Simulation summary

We ran HSE03 on tetragonal Sc₂AuIn (P4/mmm, No. 123) (pressure: 1 GPa) and found that its volume is 20.9 Å³/atom.
When tetragonal TiTa₂Cr (P4/mmm, No. 123) is calculated with MS0, the volume is 15.9 Å³/atom.